{"compound": "SnZrO3", "space_group": "R-3", "system": "sheet, 1 layer", "method": "DFT-r2SCAN", "calculated VBM–CBM gap [eV]": 3.47}